Calculated properties

compound & space group & observed & method & result \\
\hline
NaSbP2Se6 & R3 & - & r²SCAN & ρ 4.07 g/cm3; cohesive energy (E_coh) 2.96 eV per atom \\
LiAg3O2 & Ibam & density 7.04 g/cm³ & r²SCAN & ρ 7.18 g/cm3; energy above the lowest-energy combination of other phases -26 meV per atom; cohesive energy (E_coh) 3.31 eV per atom \\